Simulation summary

Within HSE06, ZrTiN2 (Pmma) (remark: doubtful: it includes the strain energy of another functional's geometry) is found to have an E_form of -1.69 eV/atom.
Pb6S2Te3Se (Amm2) was studied in TPSS (remark: doubtful: it includes the strain energy of another functional's geometry), where its E_form equals -0.44 eV/atom.
Within PBEsol, MnCoO3 (R3) is found to have an E_form of -1.42 eV/atom.
Within PBEsol, SrZn3 (R-3m) is found to have an E_form of -0.19 eV/atom.
Sr2CN2F2 (P-3m1) was studied in SevenNet-l3i5 (machine-learned potential), where its E_form equals -2.23 eV/atom.
Within optPBE-vdW, CuRu (Amm2) is found to have an E_form of 0.25 eV/atom.
Within MACE-MPA-0+D3(BJ) (machine-learned potential), tetraarsenic triselenide (R-3m) is found to have an E_form of -0.09 eV/atom.
Al3BN2Sb2 (P3m1) was studied in PBEsol, where its E_form equals -0.33 eV/atom.
Within GAM, IrV2Ti2 (I4/mmm) is found to have an E_form of -0.37 eV/atom.
CdCuAgGeSe3S (P1) was studied in SOGGA, where its E_form equals -0.28 eV/atom.
IrSiSe (P21/c) was studied in r²SCAN+rVV10, where its E_form equals -0.64 eV/atom.
PdScAs (Pnma) was studied in TPSS (remark: doubtful: it includes the strain energy of another functional's geometry), where its E_form equals -1.14 eV/atom.